Computed values

When YB$_6$ in No. 221 (+0.75% equibiaxial strain in (111)) is calculated with CHGNet 0.3.0 (machine-learned potential), the strain energy per atom is -0.304 meV atom⁻¹ and the direction-averaged in-plane stress σ$_{ip}$ (positive for tension) is -0.657 GPa.
We ran EAM (force field) on W$_5$Mo$_2$ in No. 69 (+1.5% equibiaxial strain in (100)) and found that its strain energy per atom is 11.96 meV atom⁻¹ and its direction-averaged in-plane stress σ$_{ip}$ (positive for tension) is 7.942 GPa.
When Pb2HfZrO6 in I4mm (+1% biaxial strain in the (110) plane) is calculated with PET-OMat-S (machine-learned potential), the strain energy per atom is 2.036 meV atom⁻¹ and the direction-averaged in-plane stress σ$_{ip}$ (positive for tension) is 2.147 GPa.
We ran PBE on ScZnAlO$_4$ in No. 160 ((0001) plane strained biaxially by +2%, remaining dimensions unchanged) and found that its strain energy per atom is 10.29 meV atom⁻¹ and its direction-averaged in-plane stress σ$_{ip}$ (positive for tension) is 7.060 GPa.
We ran GFN1-xTB (tight binding) on TiRu3O8 in Immm (+0.8% biaxial strain in the (001) plane) and found that its strain energy per atom is 1.645 meV atom⁻¹ and its direction-averaged in-plane stress σ$_{ip}$ (positive for tension) is 2.940 GPa.
We ran SevenNet-l3i5 (machine-learned potential) on Sn2GeSi5 in Pm (+1.5% biaxial strain in the (100) plane) and found that its strain energy per atom is 4.113 meV atom⁻¹ and its direction-averaged in-plane stress σ$_{ip}$ (positive for tension) is 1.802 GPa.
When Ti$_2$N$_2$O in No. 9 ((001) plane strained biaxially by -3.6%, remaining dimensions unchanged) is calculated with PET-OMat-S (machine-learned potential), the strain energy per atom is 51.91 meV atom⁻¹ and the direction-averaged in-plane stress σ$_{ip}$ (positive for tension) is -23.72 GPa.
We ran EAM (force field) on TiWNi$_3$Al$_3$ in No. 160 ([11$\bar{2}$0], [0001] shear strain component = +1.2%) and found that its strain energy per atom is 0.054 meV atom⁻¹ and its σ$_{shear}$ is 0.101 GPa.